DFT results

In experiments on unstrained BaTiO3 (tetragonal, P4mm), the smallest direct gap is 3.13 eV (single crystal, 298 K, from k^2 extrapolation, optical absorption edge). hybrid DFT (HSE06) predicts that orthorhombic perovskite barium titanate (shear strain of +1.5% between the [001] and [010] directions) has a theoretical minimum direct band gap of 4.147 eV.